Relaxed structures from a DFT study of the gas-phase reaction Ru(C2H5)Cp(CO)2 + SiH3OH → Ru(OSiH3)Cp(CO)2 + C2H6; second reactant: a molecular model of a lone silanol, in its smallest model, surface modeled: silica

They can include metastable forms and fragments. Learned potentials proposed many of the starting structures.

An intermediate (9 C, 14 H, 3 O, 1 Ru and 1 Si atoms, singlet), relaxed in ωB97X-D3(BJ):
28
pbc="F F F"
Ru -0.949 0.01 -0.355
C 1.254 0.116 -1.688
H 1.52 -0.574 -0.88
H 1.435 -0.403 -2.642
C 2.014 1.433 -1.594
H 1.706 2.133 -2.386
H 1.846 1.926 -0.626
H 3.096 1.261 -1.701
C -1.616 -1.603 1.01
H -1.227 -1.687 2.024
C -2.716 -0.778 0.604
H -3.356 -0.197 1.266
C -2.906 -0.972 -0.817
H -3.683 -0.512 -1.427
C -1.878 -1.82 -1.277
H -1.722 -2.135 -2.309
C -1.069 -2.214 -0.142
H -0.208 -2.88 -0.165
C -1.506 1.778 -0.613
O -1.924 2.835 -0.748
C 0.24 0.69 1.148
O 0.147 1.683 1.847
O 1.286 -0.171 1.44
H 0.133 0.329 -1.814
Si 2.276 0.368 2.699
H 3.303 -0.704 2.778
H 2.944 1.649 2.375
H 1.56 0.438 3.994
